Pb3SnTi2O9 (space group Cm), +1% uniaxial strain along [010], other dimensions held | LDA (remark: doubtful) | electron effective mass: 1.23 electron masses
Cu2CdMnCl6 (space group R3) | GGA-PBE | electron effective mass: 0.62 electron masses
PbGe2SeTe2 (space group P3m1) | LDA | electron effective mass: 0.20 electron masses
ordered Sn0.25Si0.75O2 (space group C2/m) | LDA (VWN) | electron effective mass: 0.39 electron masses
Hf2ZrTiO8 (space group R3m), at 8 GPa | GGA-PBE | electron effective mass: 2.41 electron masses
zinc-blende aluminum arsenide (space group F-43m), +3% shear strain between [001] and [110] | LDA (remark: doubtful) | electron effective mass: 0.31 electron masses; vs experiment: unstrained AlAs (zinc blende, F-43m): electron mass = 0.71 m_e (density-of-states)
M'-YTaO4 (space group P2/c) | GGA-PBEsol | electron effective mass: 1.68 electron masses
ordered Mg0.5Zn0.5F2 (space group Cmmm) | LDA | electron effective mass: 0.48 electron masses
ordered In0.25Ga0.75N (space group P3m1) | TPSS | electron effective mass: 0.09 electron masses
orthorhombic yttrium orthoaluminate | GGA-PBEsol | electron effective mass: 1.52 electron masses
SnSi5C6 (space group P3m1) | LDA | electron effective mass: 0.41 electron masses
GeSi5C6 (space group P31m), +1% biaxial strain in the (10-10) plane, other dimensions held | LDA | electron effective mass: 0.34 electron masses
LaSb5O12 (space group R-3m), +0.5% biaxial strain in the (0001) plane | GGA-PBEsol | electron effective mass: 1.34 electron masses
SnSiO4 (space group P21) | GGA-PBE | electron effective mass: 0.62 electron masses
ordered Cd0.2Zn0.8S (space group I-4m2), on the lattice of CdZn4Se5 | GGA-PBE | electron effective mass: 0.13 electron masses
Ca2HfO4 (space group Pbam) | GGA-PBE | electron effective mass: 0.66 electron masses